Calculated properties

Compound	System	Theory	Remark	Shortest non-bonded adsorbate Zr to surface Cl distance [Å]	Maximum change in Zr–N bond length upon adsorption [Å]
Zr(NMe2)4 adsorbed on Ge(100)-(2×1), with one Cl on each dimer atom	coverage 0.78 per nm², intact	r2SCAN+rVV10	the gap nearly closes, so it's sensitive to the cell and method; at best metastable, as a reacted form is lower in r2SCAN+rVV10	4.02	0.021
Zr(NMe2)4 adsorbed on Si(100)-(2×1), with one Cl on each dimer atom	intact molecule, surface coverage 0.85 nm^-2	r2SCAN+rVV10	the gap nearly closes, so it's sensitive to the cell and method; at best metastable, as a reacted form is lower in r2SCAN+rVV10	4.21	0.014